crystal	functional	remark	shortest Ta–Si bond length between adsorbate and surface [Å]	d_min(Ta_ads-Ta_surf) [Å]	shortest C–Si bond length between adsorbate and surface [Å]	shortest C–Ta bond length between adsorbate and surface [Å]	shortest O–Si bond length between adsorbate and surface [Å]	shortest O–Ta bond length between adsorbate and surface [Å]
Ta(cyclo[CCHCHCHCH])(CO)4 adsorbed on Si-terminated TaSi2(10-12)	rev-vdW-DF2	the surface itself rearranges	2.82	3.10	1.88	2.21	1.71	2.14